DFT results

monoclinic ordered IrSn0.75Ge0.25 (space group Pm, No. 6) / r²SCAN / ρλ along the worst axis: 21.2 ×10⁻¹⁶ Ω m²
MgCoIn2 (space group Cmcm) / r²SCAN / ρλ along the worst axis: 22.6 ×10⁻¹⁶ Ω m² / degree of spin polarization of the current: 73 %
tetragonal La2PdPt3Al4 (space group P-4m2, No. 115) / r²SCAN / ρλ along the worst axis: 39.5 ×10⁻¹⁶ Ω m²
Pd14CuAg (space group Amm2) / r²SCAN / ρλ along the worst axis: 10.3 ×10⁻¹⁶ Ω m² / degree of spin polarization of the current: 11 %
monoclinic Sr3Ag2Zn2 (space group C2/m, No. 12) / r²SCAN / ρλ along the worst axis: 37.3 ×10⁻¹⁶ Ω m²
Mg6RhGa12 (space group R-3) / r²SCAN / ρλ along the worst axis: 19.0 ×10⁻¹⁶ Ω m²
tetragonal Ca2Au3 (space group P4/mbm, No. 127) / r²SCAN / ρλ along the worst axis: 20.6 ×10⁻¹⁶ Ω m²
monoclinic Y3Te4 (space group C2/m, No. 12) / r2SCAN+rVV10 / ρλ along the worst axis: 39.9 ×10⁻¹⁶ Ω m²
Ti6MoFe5 (space group Immm) / r²SCAN / ρλ along the worst axis: 12.3 ×10⁻¹⁶ Ω m² / degree of spin polarization of the current: -26 %
Hf2ZrV9 (space group R-3m) / r²SCAN / ρλ along the worst axis: 29.8 ×10⁻¹⁶ Ω m² / degree of spin polarization of the current: -3 %
HgMo6S8 (space group R-3) / r²SCAN / ρλ along the worst axis: 35.1 ×10⁻¹⁶ Ω m²
orthorhombic YScAl (space group Cmcm, No. 63) / r²SCAN / ρλ along the worst axis: 37.6 ×10⁻¹⁶ Ω m²
Cu7S4 (space group Pnma) / r²SCAN / ρλ along the worst axis: 93.7 ×10⁻¹⁶ Ω m²
Ba2Mg4AgGe3 (space group P-4m2) / r²SCAN / ρλ along the worst axis: 160 ×10⁻¹⁶ Ω m²
monoclinic NiPt3Ge4 (space group Pm, No. 6) / r²SCAN / ρλ along the worst axis: 23.2 ×10⁻¹⁶ Ω m²
tetragonal HfCuGa2 (space group P4/mmm, No. 123) / r²SCAN / ρλ along the worst axis: 15.9 ×10⁻¹⁶ Ω m²